## BiSbIn2O6 (R3)
DFT-PBEsol results
mean clamped-ion dielectric constant: 5.722
orientationally averaged refractive index in the long-wavelength limit: 2.392
birefringence n∥ − n⊥ relative to the optic axis: -0.111